| crystal | symmetry | theory | shear modulus (Hill average) [GPa] | Young's modulus (Hill average) [GPa] | elastic constant C11 [GPa] | elastic constant C12 [GPa] | elastic constant C13 [GPa] | elastic constant C33 [GPa] |
|---|---|---|---|---|---|---|---|---|
| CGa$_2$Nb$_6$ | #123 | MACE-MPA-0 (machine-learned potential) | 64.92 | 175.3 | 289.3 | 131.6 | 170.4 | 237.1 |
| HfMgPd$_2$ | #123 | MACE-MPA-0 (machine-learned potential) | 31.93 | 84.26 | 107.6 | 70.77 | 65.62 | 87.51 |